Simulation summary

Al2PAs in P1, Sb substituting for As (site 4 of 4), 1 in 8 | r2SCAN | a 3.955 angstrom | cell length b 6.851 angstrom | unit-cell parameter c 13.59 angstrom | average distance from the impurity site to the 4 nearest atoms 2.576 angstrom | lattice volume change on a per-atom basis 1.700 %
Al6PAs5 in C222, Sn substituting for As (site 1 of 3), 1 in 10 | optB86b-vdW (remark: doubtful: it includes the strain energy of another functional's geometry) | substitution energy E_sub 2.3 eV
orthorhombic Sn3Ge2Si in Pmm2, substitutional Al impurity at the Si site (site 1 of 2), site fraction 1/4 | r2SCAN | substitution energy E_sub -0.2 eV
monoclinic CaLaCuTe3 in P21/m, (001)-oriented surface, t_film = 9.6 Å | HSEsol | calculated lowest direct band-gap energy E_dir 1.495 eV